Computed values

We ran HSE06 on N on O's site next to Nb on Hf's site in monoclinic HfO2 (P21/c) (charge -1, spin 1/2, on the O site with 4 Hf at a mean 2.20 Å, about C1 symmetry, nucleus: Hf with 6 O at 2.06 to 2.25 Å and 1 N at 2.12 Å, 3.34 Å from the atom with the most spin, mean of 2 alike) (remark: hardly checked against measurements for such a metal; the isotropic part lacks core polarization) and found that its isotropic component of the ¹⁷⁷Hf hyperfine tensor is 19.5 MHz and its ¹⁷⁷Hf anisotropic hyperfine parameter b (A∥ = a + 2b) is -0.46 MHz.
When the band of the O-H stretch of weakly hydrogen-bonded OH bonded to Si (the lower in wavenumber of 2 such; one mode per cell) at the reacting site before the step O-HfBr3* + NH3 → O-HfBr2(NH2)* + HBr (earlier: HfBr4 binds at O-H and loses Br as HBr) on hydroxylated (101) face of α-cristobalite SiO2 with 4.9 OH nm⁻² present as single silanols (slab model with a cell area of 1.6 nm²) is calculated with PBEsol (remark: not checked against measurements; rough, from few k-points), the IR intensity per cell summed over both in-plane directions is 810 km/mol.
We ran a mean-field microkinetic model on RPBE//rev-vdW-DF2 (worse than guessing on published processes) on thermal ALD of NiSi on Ni/Si-terminated NiSi(010) (axes b < a < c) from Ni(iPr-amd)2, then SiH3Cl (doses: 10 Pa for 2 s then 100 Pa for 10 s, with 5 s purges, iPr-amd: N,N'-diisopropylacetamidinate) (remark: this model missed its lab check; may include a sideways shift of the top layer, which this method favours; growth from the precursor alone may be false; the precursor already loosens a ligand as it lands; the model has no sink for the precursor's carbon, so any that stays limits growth; saturation is unsure, as dense layers rebuild the surface; no growth of NiSi; that may be false, as this functional puts deposition too far uphill) and found that its net Ni deposition per ALD cycle at 100 °C is 0.00 atoms/nm², its net Si deposition per ALD cycle at 100 °C is 0.00 atoms/nm², its net Ni deposition per ALD cycle at 200 °C is 0.00 atoms/nm², its net Si deposition per ALD cycle at 200 °C is 0.00 atoms/nm², its net Ni deposition per ALD cycle at 300 °C is 0.00 atoms/nm² and its net Si deposition per ALD cycle at 300 °C is 0.00 atoms/nm².
We ran LAK on r2SCAN geometries on an O atom (bonded to 3 In and 1 Zn; 3.54 Å from the defect) at an O vacancy (charge 0; the missing O was bonded to 2 In, 1 Ga and 1 Zn; nearest metals Ga at 2.2 Å, Zn at 2.2 Å, In at 2.3 Å, In at 2.6 Å and In at 3.0 Å) in amorphous mixed oxide of indium, gallium and zinc in the atomic proportions 2:1:1 (remark: such values missed their lab check; a learned potential made the glass; includes a lasting rearrangement of the glass) and found that its nuclear quadrupole coupling constant C_Q of ¹⁷O is 1.89 MHz.
We ran HSE06 on r2SCAN geometries on an O atom (bonded to 1 In, 1 Ga and 2 Zn at 1.87 to 2.11 Å) in amorphous mixed oxide of indium, gallium and zinc in the atomic proportions 2:3:1 (quenched, defect-free, sample ID 6) (remark: such values missed their lab check; a learned potential made the glass) and found that its nuclear quadrupole coupling constant C_Q of ¹⁷O is -2.82 MHz.
When one He atom in La2Si2O7 (amorphous) (static, min.-energy site, 1 cell, d(center–nearest atom) = 2.96 Å in pristine glass, min. contact d(He···La) = 2.96 Å) is calculated with r2SCAN+rVV10 (remark: a learned potential made the glass), the Bader effective charge of helium is -0.02 e, the max. glass-atom displacement is 0.02 angstrom and the glass-network distortion energy ΔE_dist is 0.00 eV.
We ran optB88-vdW//rev-vdW-DF2 on the reaction RhCp(CO)2* → RhCp(CO)* + CO* on Rh(211) precovered with 1.7 (Cp) per nm² (periodic surface cell of 1.78 square nanometres) (remark: the same calculation in rev-vdW-DF2 missed its lab check on clean surfaces' barriers; the layer rearranges into a higher form than its reference, and a lower one may exist; the search may have missed a lower arrangement of the layer) and found that its transition-state energy referenced to the vapour-phase reactant is -3.85 eV and its transition-state energy relative to that on the clean surface, both referenced to the gas phase is 0.63 eV.
When the band of the symmetric stretch of H bonded to B and Mo (mixed with the antisymmetric Mo-B stretch of B bonded to four Mo; antisymmetric stretch of H bonded to B and Mo; the 3rd highest in wavenumber of 3 such; one mode per cell) at the reacting site after the step BH3 → BH2* + H* on bare Mo(110) (1.1 nm² cell) is calculated with r2SCAN+rVV10 (remark: not checked against measurements; the product may have lower forms), the integrated IR absorption intensity per cell, polarised along the surface normal is 0.0 km/mol.
When a 2-atom Re cluster on Si(100)-(2×1):H with one H on each dimer atom (lowest-energy configuration found, surface reaction allowed) is calculated with HSE06+D3(BJ)//r2SCAN+rVV10 (remark: the same calculation in r2SCAN+rVV10 missed its lab check; an atom lies within the surface; includes the cost of raising sunken adatoms to the surface; it reacts with the surface, and a lower structure may well be missing), the energy released per atom when isolated adatoms aggregate into the cluster (positive if exothermic) is 0.27 eV.
We ran ωB97M-V//ωB97X-D3(BJ) on the reaction of MoO2(OH)Cl with H2O to form MoO2(OH)2 and HCl in the gas phase (remark: this method missed its lab check on transition metals' reaction enthalpies) and found that its enthalpy of reaction at 298 K is 21.9 kJ mol⁻¹, its reaction Gibbs free energy (T = 100 °C, p = 1 bar) is 25.8 kJ mol⁻¹, its reaction Gibbs free energy (T = 200 °C, p = 1 bar) is 26.6 kJ mol⁻¹, its reaction Gibbs free energy (T = 300 °C, p = 1 bar) is 27.3 kJ mol⁻¹ and its reaction Gibbs free energy (T = 400 °C, p = 1 bar) is 27.8 kJ mol⁻¹.
We ran HSE06 (partly with r2SCAN force constants) + T-matrix and Boltzmann transport on H incorporated on the O sublattice in α-Al2O3 (charge state -2, 1 unpaired electron, off-center H, resembling a vacancy-interstitial pair, phonon-carrier scattering neglected, defect concentration 1×10²⁰ cm⁻³, directionally averaged) (remark: the same calculation in r2SCAN missed its lab check on dopants that give free carriers; the defect's scattering is probably a little low; leaves out scattering by the defect's spin or reorientation) and found that its κ_L (300 K, boundary MFP 20 nm) is 9.82 W m-1 K-1, its κ_L (300 K, boundary MFP 100 nm) is 14.4 W m-1 K-1 and its κ_L (300 K, boundary MFP 1000 nm) is 20.2 W m-1 K-1.
We ran RPBE//r2SCAN+rVV10 on the reaction AsH3(g) → AsH2* + H* (dissociative adsorption; AsH2 goes to the Ga atom and H to the As atom) at two bonded surface atoms (bare Ga and bare As) on pristine GaAs(110) surface with +3.0% strain applied in the surface plane (1.44 nm² simulation cell) (remark: r2SCAN+rVV10 missed its lab check on barriers) and found that its E_a from the adsorbed state is 1.10 eV, its transition-state energy relative to the separated reactants is 1.03 eV and its reverse barrier is 1.23 eV.
We ran HSE06 on r2SCAN geometries on an O atom (bonded to 2 Ga and 1 Zn at 1.83 to 1.92 Å) in amorphous Ga-Zn oxide (Ga:Zn = 1:1) (defect-free, quenched sample 7) (remark: such values missed their lab check; a learned potential made the glass; the sign means little, as η is near 1) and found that its nuclear quadrupole coupling constant C_Q of ¹⁷O is 4.40 MHz.